First-principles data

r2SCAN gives the (100) facet of calcium nickel ruthenium germanide (CaNiRuGe2) (I-4m2) (8.0 Å thick film) a work function of 4.16 eV.

HSE06 predicts that the (001) facet of intermetallic Co5Pt2 (C2/m) (17.1 Å thick film) has a work function of 4.41 eV.

r²SCAN+SOC predicts that the (10-10) surface of Pd2Au3CuSn6 (P-3m1) (10.9 Å film) has a work function of 4.40 eV.

HSE06 predicts that the (100) facet of intermetallic Mg3Pt7 (C2/m) (6.9 Å thick film) has a work function of 4.16 eV.

SG4 gives the (110) facet of zirconium indium carbide (Zr3InC) (C2/m) (8.4 Å thick film) a work function of 3.32 eV.

r2SCAN gives the (100) facet of intermetallic Pt5Cu (C2/m) (11.6 Å thick film) a work function of 5.78 eV.

PBEsol predicts that the (110) surface of Ti2TaGe (P4/mmm) (7.0 Å film) has a work function of 4.51 eV.

r2SCAN predicts that the (001) facet of niobium nickel silicide (NbNiSi) (Pnma) (14.0 Å thick film) has a work function of 4.12 eV.

PBEsol predicts that the (100) facet of intermetallic Ti2Ru (I4/mmm) (7.6 Å thick film) has a work function of 3.73 eV.

r2SCAN predicts that the (110) surface of MoPt4 (I4/mmm) (3.9 Å film) has a work function of 5.34 eV.

r²SCAN+SOC predicts that the (311) surface of Pd (Fm-3m) (8.2 Å film) has a work function of 4.97 eV. Experimentally, Pd (Fm-3m) has a work function of 5 eV (photoelectric).

r²SCAN+rVV10 predicts that the (100) facet of intermetallic Co5NiAl6 (P2/m) (6.0 Å thick film) has a work function of 4.96 eV.

HSE06 predicts that the (11-20) facet of intermetallic Ag2PdSn (P-6m2) (7.5 Å thick film) has a work function of 4.41 eV.

PBEsol+SOC predicts that the (110) facet of titanium ruthenium iron germanide (TiRuFeGe) (F-43m) (4.2 Å thick film) has a work function of 4.24 eV.

r2SCAN predicts that the (010) surface of Sc2GaTe (Cmcm) (11.0 Å film) has a work function of 3.80 eV.

HSE06 predicts that a neutral S vacancy (site 2 of 3) in a sheet of FeNb2S6 (27-atom cell) has a work function of 5.66 eV.

HSE06 predicts that the (100) facet of Sc5GeTe5 (C2/m) (12.1 Å thick film) has a work function of 3.88 eV.

r²SCAN+D3(BJ)+SOC predicts that the (101) surface of NaPoSe2 (I41/amd) (10.7 Å film) (remark: doubtful) has a work function of 4.07 eV.

HSE12 gives the (110) facet of intermetallic Ti4MoCo3 (P4/mmm) (10.7 Å thick film) a work function of 4.39 eV.

optB88-vdW predicts that the (110) facet of intermetallic Ta8Co (I4/mmm) (6.8 Å thick film) has a work function of 4.56 eV.

PBEsol gives a neutral missing Pt atom (Va_Pt) (next to 6 Se) in a sheet of Pt2VSSe5 (supercell size: 27 atoms) (remark: doubtful) a work function of 4.87 eV.

PBEsol predicts that Sn replacing Bi (Sn_Bi) in a sheet of SiBiTe3 (16.7% Sn substitution) (remark: doubtful) has a work function of 4.80 eV.

PBEsol gives the (0001) facet of palladium gold bismuth antimonide (Pd3AuBi6Sb2) (R-3) (11.9 Å thick film) a work function of 4.21 eV.

r2SCAN gives the (110) facet of intermetallic Ag9Cu (Pmmm) (9.3 Å thick film) a work function of 4.38 eV.

r2SCAN predicts that the (101) surface of Sc5AuAl4 (P4/mmm) (9.9 Å film) has a work function of 3.63 eV.

HSE06 gives P replacing Si (P_Si) (site 2 of 3) in a sheet of Ge2Si3C5 (substituted fraction x = 1/12) (remark: doubtful) a work function of 4.34 eV.

r2SCAN gives a (110) film of BaGa2Al4 (about 9 Å thick (on the ordered crystal's own axes), with Ge for the outermost Ga) a work function of 3.87 eV.

HSE06 predicts that the (010) facet of intermetallic Ba5Ca (Amm2) (4.3 Å thick film) has a work function of 2.30 eV.

HSE06 predicts that a (110) film of LaPt (about 13 Å thick) has a work function of 3.14 eV.

PBEsol gives the (100) surface of YPd2Ge2 (I4/mmm) (8.4 Å film) a work function of 4.34 eV.

WC gives the (101) surface of Ba4AsP (P4/mmm) (4.4 Å film) (remark: doubtful: the pseudopotential, basis or grid may have caused an error) a work function of 1.47 eV.

r2SCAN predicts that the (10-10) facet of intermetallic BaCu2Al (R-3m) (6.2 Å thick film) has a work function of 2.95 eV.